DFT (LDA) predicts that a (101) slab of Mo₅Ir₄Ni in P4/mmm (10.8 Å thick layer) has a WF of 4.2 eV.
DFT (LDA) predicts that a nanosheet of Ti₂SbTe₂ in R3̄m (thickness of 2 layers) has a WF of 5.0 eV.
r2SCAN+rVV10 predicts that a (110) slab of Hf₂TiNi in P4/mmm (6.6 Å thick layer) has a WF of 4.0 eV.
r2SCAN+SOC predicts that a (101̄0) slab of ScRhAs in P6̄2m (17.0 Å thick layer) has a WF of 3.5 eV.